Simulation summary

We ran ΔSCF with r2SCAN on hBN with C on B(-1,0) B(1,1) N(-1,-1) N(0,0) at (−1, −1)% strain and found that its triplet above the ground state is 2.90 eV.